Crystal & Symmetry & Functional & Density ρ [g/cm3] & Decomposition energy ΔE$_{d}$ (compound minus competing phases) [meV atom⁻¹] & Cohesive energy of the solid [eV atom⁻¹] & Electronic density of states at the Fermi level N(E$_{F}$) [per eV per atom] \\
\hline
SrSn2Bi2 & R-3m & r²SCAN & 7.16 & 61 & 2.94 & 0.04 \\
CuZnSb & F$\bar{4}$3m & r²SCAN & 7.51 & 61 & 2.67 & 0.25 \\